r2SCAN + dilute-defect thermodynamics run on PdSi [No. 62], point defect V_Si (remark: not checked against measurements) finished: low-temperature effective formation energy at exact stoichiometry = 0.81 eV
r2SCAN + dilute-defect thermodynamics run on Ni5Al3 [No. 65], point defect V_Al, the Al 4j position (a < b) (remark: not checked against measurements) finished: low-temperature effective formation energy at exact stoichiometry = 1.95 eV
r2SCAN + dilute-defect thermodynamics run on ZrSi [No. 63], point defect Zr_i, with one Si atom displaced off-site (remark: not checked against measurements; may not be converged with the cell's size) finished: low-temperature effective formation energy at exact stoichiometry = 8.22 eV
r2SCAN + dilute-defect thermodynamics run on Al3Zr [No. 139], point defect V_Al, Al 4e site, D0_23 structure (remark: not checked against measurements) finished: low-temperature effective formation energy at exact stoichiometry = 1.61 eV
r2SCAN + dilute-defect thermodynamics run on TiSi2 [No. 63], point defect V_Ti (remark: not checked against measurements) finished: low-temperature effective formation energy at exact stoichiometry = 0.88 eV